First-principles data

DFT-r2SCAN run on Nb4BTe5 (C2/m) finished: E_f = -0.6 eV per atom